2H-MoSe$_{2}$ (P63/mmc) substitutionally doped with bromine to 6.7×10²⁰ cm⁻³ (2.08% of the selenium sites), layered bulk, periodic dopants (q = 0), undoped r2SCAN+rVV10 cell, w/o SOC | r2SCAN on r2SCAN+rVV10 geometries (remark: the same calculation in HSE06 missed its lab check; the sampled k-points may miss some valleys) | optical effective mass of the undoped host with the same number of electrons added in a jellium background 0.673 m0 | bare plasma energy of the jellium-doped host at the same electron density 1.17 eV
Si$_{3}$Ge:Bi (P-4m2, [Bi] = 1.9×10²⁰ cm⁻³, 1.56% of Ge sites), ordered alloy, periodically repeated neutral dopants, lattice constants fixed at the undoped r2SCAN values, no SOC | DFT (r2SCAN) (remark: the same calculation in HSE06 missed its lab check; the sampled k-points may miss some valleys) | optical effective mass of the undoped host with the same number of electrons added in a jellium background 0.451 m0 | bare plasma energy of the jellium-doped host at the same electron density 0.759 eV